According to r2SCAN with half a core hole, an O atom (neighbours Zn at 1.92 Å (which has 4 O), Ga at 1.99 Å (5 O), In at 2.05 Å (4 O), Zn at 2.14 Å (5 O); 1.76 Å from the defect) at an O vacancy (charge +2; the missing O was bonded to 2 In and 2 Zn; nearest metals Zn at 1.6 Å, Zn at 1.9 Å, In at 2.5 Å, In at 2.6 Å and Ga at 3.0 Å) in InGaZnO₄ quenched into the amorphous state at 270 K ps⁻¹ (broadening = 1 eV, energy calibrated to expt. ZnO peak) (remark: such values missed their lab check; a learned potential made the glass; includes a lasting rearrangement of the glass) has an O K-edge NEXAFS peak position (5th of 5) of 546.9 eV.